Simulation summary

r²SCAN gives GaAlO<sub>3</sub> (R3c) an effective mass of electrons of 0.36 m_0.
LDA gives Ti<sub>3</sub>Si (Pm-3n) a magnetic moment of 0.00 μ_B/atom.